Calculated properties

crystal, symmetry, functional, remark, average distance between In and its 10 nearest neighbours [Å]
In3AlGa4Mn4, "Imm2, no. 44", GGA-PBEsol, not the ground state, 2.847
Zr10Ga2Cd3In, Fmm2, r²SCAN, -, 3.078
InZn3Mg6Ca4, "P1, no. 1", r²SCAN, -, 3.121